Computed values

Within r²SCAN, KAu3Si2 (No. 12) is found to have a ħω_p of 1.31 eV, a root mean square (RMS) electron velocity on the Fermi surface of 3.78 ×10⁵ m/s, a figure of merit ρ_0λ of 113 ×10⁻¹⁶ Ω m², a minimum plasma frequency of 1.21 eV, an ω_p,max of 1.43 eV and a ρλ product along the best axis of 101 ×10⁻¹⁶ Ω m².

Sr3LaSi8 (No. 115) was studied in r²SCAN, where its ħω_p equals 3.20 eV, its root mean square (RMS) electron velocity on the Fermi surface equals 5.64 ×10⁵ m/s, its figure of merit ρ_0λ equals 30.0 ×10⁻¹⁶ Ω m², its minimum plasma frequency equals 2.06 eV, its ω_p,max equals 3.64 eV and its ρλ product along the best axis equals 24.2 ×10⁻¹⁶ Ω m².

Sr4Pd (Pm-3m) was studied in r²SCAN, where its ħω_p equals 2.96 eV, its root mean square (RMS) electron velocity on the Fermi surface equals 4.54 ×10⁵ m/s and its figure of merit ρ_0λ equals 27.8 ×10⁻¹⁶ Ω m².

CaIrGe (P4/nmm) was studied in r²SCAN, where its ħω_p equals 3.54 eV, its root mean square (RMS) electron velocity on the Fermi surface equals 4.38 ×10⁵ m/s, its figure of merit ρ_0λ equals 17.9 ×10⁻¹⁶ Ω m², its minimum plasma frequency equals 3.28 eV, its ω_p,max equals 3.66 eV and its ρλ product along the best axis equals 16.6 ×10⁻¹⁶ Ω m².

Zr5AlPb3 (No. 193) was studied in r²SCAN, where its ħω_p equals 2.58 eV, its root mean square (RMS) electron velocity on the Fermi surface equals 2.93 ×10⁵ m/s, its figure of merit ρ_0λ equals 24.3 ×10⁻¹⁶ Ω m², its minimum plasma frequency equals 1.86 eV, its ω_p,max equals 3.60 eV and its ρλ product along the best axis equals 13.8 ×10⁻¹⁶ Ω m².

Within r²SCAN, Sr2Pd2ZnAl (No. 72) is found to have a ħω_p of 4.14 eV, a root mean square (RMS) electron velocity on the Fermi surface of 5.68 ×10⁵ m/s, a figure of merit ρ_0λ of 17.7 ×10⁻¹⁶ Ω m², a minimum plasma frequency of 2.14 eV, an ω_p,max of 4.88 eV and a ρλ product along the best axis of 12.8 ×10⁻¹⁶ Ω m².

Within r²SCAN, Hf2Ni3PdAl2 (P-4m2) is found to have a ħω_p of 4.48 eV, a root mean square (RMS) electron velocity on the Fermi surface of 4.09 ×10⁵ m/s, a figure of merit ρ_0λ of 10.6 ×10⁻¹⁶ Ω m², a minimum plasma frequency of 4.47 eV, an ω_p,max of 4.49 eV and a ρλ product along the best axis of 10.5 ×10⁻¹⁶ Ω m².

Sr2Au6Zn3 (No. 167) was studied in r²SCAN, where its ħω_p equals 4.38 eV, its root mean square (RMS) electron velocity on the Fermi surface equals 6.68 ×10⁵ m/s, its figure of merit ρ_0λ equals 18.2 ×10⁻¹⁶ Ω m², its minimum plasma frequency equals 4.28 eV, its ω_p,max equals 4.58 eV and its ρλ product along the best axis equals 17.1 ×10⁻¹⁶ Ω m².

CoPdPt2 (No. 166) was studied in r²SCAN, where its ħω_p equals 6.84 eV, its root mean square (RMS) electron velocity on the Fermi surface equals 5.64 ×10⁵ m/s, its figure of merit ρ_0λ equals 6.74 ×10⁻¹⁶ Ω m², its minimum plasma frequency equals 4.15 eV, its ω_p,max equals 7.85 eV and its ρλ product along the best axis equals 5.10 ×10⁻¹⁶ Ω m².

Ti4BiSb (No. 107) was studied in r²SCAN, where its ħω_p equals 2.12 eV, its root mean square (RMS) electron velocity on the Fermi surface equals 2.54 ×10⁵ m/s, its figure of merit ρ_0λ equals 29.7 ×10⁻¹⁶ Ω m², its minimum plasma frequency equals 0.95 eV, its ω_p,max equals 2.51 eV and its ρλ product along the best axis equals 21.4 ×10⁻¹⁶ Ω m².

Sr2LaNi9 (No. 166) was studied in r²SCAN, where its ħω_p equals 2.63 eV, its root mean square (RMS) electron velocity on the Fermi surface equals 2.57 ×10⁵ m/s, its figure of merit ρ_0λ equals 19.9 ×10⁻¹⁶ Ω m², its minimum plasma frequency equals 2.35 eV, its ω_p,max equals 2.76 eV and its ρλ product along the best axis equals 18.3 ×10⁻¹⁶ Ω m².

Y4RuAu3 (No. 123) was studied in r²SCAN, where its ħω_p equals 4.84 eV, its root mean square (RMS) electron velocity on the Fermi surface equals 6.01 ×10⁵ m/s, its figure of merit ρ_0λ equals 13.4 ×10⁻¹⁶ Ω m², its minimum plasma frequency equals 4.70 eV, its ω_p,max equals 4.90 eV and its ρλ product along the best axis equals 12.9 ×10⁻¹⁶ Ω m².

Co4CuGa11 (No. 10) was studied in r²SCAN, where its ħω_p equals 2.07 eV, its root mean square (RMS) electron velocity on the Fermi surface equals 2.74 ×10⁵ m/s, its figure of merit ρ_0λ equals 47.3 ×10⁻¹⁶ Ω m², its minimum plasma frequency equals 1.62 eV, its ω_p,max equals 2.54 eV and its ρλ product along the best axis equals 32.1 ×10⁻¹⁶ Ω m².

Within r²SCAN, pyrite-type PtSb2 is found to have a ħω_p of 0.52 eV, a root mean square (RMS) electron velocity on the Fermi surface of 2.73 ×10⁵ m/s and a figure of merit ρ_0λ of 570 ×10⁻¹⁶ Ω m².

Within r²SCAN, Mg5Ag (Cm) is found to have a ħω_p of 6.67 eV, a root mean square (RMS) electron velocity on the Fermi surface of 11.1 ×10⁵ m/s, a figure of merit ρ_0λ of 12.7 ×10⁻¹⁶ Ω m², a minimum plasma frequency of 6.29 eV, an ω_p,max of 7.01 eV and a ρλ product along the best axis of 12.0 ×10⁻¹⁶ Ω m².

Within r²SCAN, FeCu3Al6 (No. 156) is found to have a ħω_p of 3.50 eV, a root mean square (RMS) electron velocity on the Fermi surface of 5.26 ×10⁵ m/s, a figure of merit ρ_0λ of 23.0 ×10⁻¹⁶ Ω m², a minimum plasma frequency of 1.82 eV, an ω_p,max of 4.08 eV and a ρλ product along the best axis of 17.3 ×10⁻¹⁶ Ω m².